Simulation summary

| formula | symmetry | system | method | remark | result |
|---|---|---|---|---|---|
| hexagonal lutetium iron boride (LuFe4B) | P6/mmm | - | v2-sregTM | - | density of states N(E) averaged over approximately E_F ± 0.4 eV 0.621 states/eV per atom; spin polarization near the Fermi level -30.47 %; largest local spin magnetic moment μ_spin 2.500 μ_B |
| Ba6Cu3Al2Ga19 | P1 | close pair | r²SCAN | - | pair interaction energy (negative = attractive) 0.170 eV |
| Pb2O3 | P21/c | (001) surface, 10.8 Å film | DFT-LDA | - | ionization energy 6.01 eV |
| monoclinic Bi3SbS3Te3 | Cm | point defect P_S (next to 3 Bi), 1 in 9 | rVV10 | doubtful | net spin magnetic moment per cell 0.451 μ_B; largest local spin magnetic moment μ_spin 0.048 μ_B |